First-principles data

Task: estimate the r²SCAN shifted to the HSE06 gap result for tetragonal Er2P3N7 (space group P-421m, #113).
Answer: static refractive index n(0) 2.15, electronic contribution to the dielectric constant 4.61, 589 nm refractive index 2.19, double refraction at long wavelengths 0.079, refractive-index anisotropy at 589 nm 0.086 and Abbe value 42